When Sc6Zn2N (Fm-3m) is calculated with DFT (r2SCAN), the E_f is -0.65 eV per atom. We ran r2SCAN+rVV10 on a cubic BaF2(111)/trigonal Mg4Ta2O9(0001) junction and found that its interfacial work of separation is 0.811 J/m², its closest atomic contact across the interface is 1.95 angstrom and its interfacial dipole energy is 0.0349 eV. We ran r2SCAN+rVV10 on a cubic LiCl(100)/tetragonal K2PdCl4(201) junction, lattice match 2 and found that its interfacial work of separation is 0.233 J/m², its closest atomic contact across the interface is 2.49 angstrom and its interfacial dipole energy is 0.426 eV. We ran DFT (r2SCAN) on Ta5N8F (C2/m) and found that its energy released on reaction with solid Cu is 0.00 eV per Cu atom and its mass of Cu taken up in step 1 relative to initial sample mass is 0.0 %. When cubic CuI(110)/cubic NbRuSb(110) is calculated with r2SCAN+rVV10 with HSE06 band edges, the valence band offset of CuI with respect to NbRuSb is -0.562 eV and the conduction band offset of CuI with respect to NbRuSb is 1.00 eV. We ran r2SCAN+rVV10 on a hexagonal Ti(10-11)/rhombohedral LaAlO3(11-20) junction and found that its closest atomic contact across the interface is 2.05 angstrom and its interfacial dipole energy is 0.867 eV. We ran DFT (r2SCAN) on Sc2NbWC3H (R3m) and found that its mass of Mg taken up in step 1 relative to initial sample mass is 45.2 %. In the lab, MoSi2 on Si shows a Schottky barrier for electrons of 570 meV, or 0.57 eV (n-type) and a Schottky barrier for holes of 0.55 eV (p-type). When MoSi2 on Si(111) is calculated with r2SCAN with HSE06 band edges, the Schottky barrier to the conduction band is 0.567 eV and the Schottky barrier to the valence band is 0.552 eV. Experiment gives SiO2 (phase not stated) a mean surface energy of 0.287 J/m² (surface free energy in vacuo). When a (110)-oriented β-cristobalite silicon dioxide surface (Fd-3m) is calculated with DFT (r2SCAN), the surface formation energy is 2.02 J/m². We ran r2SCAN+rVV10 on P63/mmc Mg(0001) on Pm-3m SrHg(111) and found that its interfacial work of separation is 1.24 J/m², its closest atomic contact across the interface is 2.78 angstrom and its interfacial contact potential is 0.799 eV. We ran DFT (r2SCAN) on DyIr3Si2 (Imma) and found that its bulk modulus is 219 GPa. When a tetragonal Na2HgO2(001)/trigonal La2O3(0001) junction is calculated with r2SCAN+rVV10, the interfacial work of separation is 0.633 J/m², the closest atomic contact across the interface is 2.28 angstrom and the interfacial dipole energy is -1.30 eV. When a tetragonal LuVO4(100)/cubic HfO2(111) junction is calculated with r2SCAN+rVV10, the interfacial work of separation is 1.28 J/m², the closest atomic contact across the interface is 2.11 angstrom and the interfacial dipole energy is 0.437 eV. We ran r2SCAN+rVV10 on a rhombohedral MgPSe3(0001)/cubic SnTe(100) junction and found that its interfacial work of separation is 0.312 J/m², its closest atomic contact across the interface is 3.73 angstrom and its interfacial dipole energy is -0.0672 eV. We ran r2SCAN+rVV10 on a tetragonal Mo2N(001)/tetragonal GeO2(100) junction and found that its closest atomic contact across the interface is 2.03 angstrom and its interfacial dipole energy is -2.23 eV. We ran DFT (r2SCAN) on Ir2Si (P-62m) and found that its volume is 13.9 Å³/atom. When F-43m ZnS(110) on Cmc21 Zn2PN3(100) is calculated with r2SCAN+rVV10 with HSE06 band edges, the valence band offset of ZnS with respect to Zn2PN3 is 0.385 eV and the conduction band offset of ZnS with respect to Zn2PN3 is -0.424 eV. We ran r2SCAN+rVV10 on an orthorhombic ZnCl2(100)/trigonal MgCl2(0001) junction and found that its interfacial work of separation is 0.204 J/m², its closest atomic contact across the interface is 2.93 angstrom and its interfacial dipole energy is 0.806 eV. We ran r2SCAN+rVV10 on a rhombohedral Al2O3(0001)/monoclinic Te2O5(10-1) junction and found that its interfacial work of separation is 1.36 J/m², its closest atomic contact across the interface is 1.80 angstrom and its interfacial dipole energy is -0.678 eV. When HoMgPt (P-62m) is calculated with DFT (r2SCAN), the bulk modulus is 94 GPa. When a tetragonal RuO2(100)/cubic Pd(110) junction, lattice match 2 is calculated with r2SCAN+rVV10, the interfacial work of separation is 2.02 J/m², the closest atomic contact across the interface is 2.00 angstrom and the interfacial contact potential is 0.915 eV. We ran DFT (r2SCAN) on Sc3MgO (P3m1) (remark: the magnetic order is undecided) and found that its net magnetization is 0.00 μB per atom. We ran r2SCAN+rVV10 on V(110) on LiF(110) (rock salt structure) (remark: this method failed a lab check: a work of adhesion's change between two substrates) and found that its interfacial work of separation is 0.790 J/m², its adhesion work (no more than twice the surface energy of the metal) is 0.791 J/m² and its equilibrium wetting angle θeq is 137 °. When Hf(0001) on K-ended KMgF3(001) (cubic perovskite structure) is calculated with r2SCAN+rVV10 with HSE06 band edges, the Schottky barrier to the conduction band is 2.57 eV.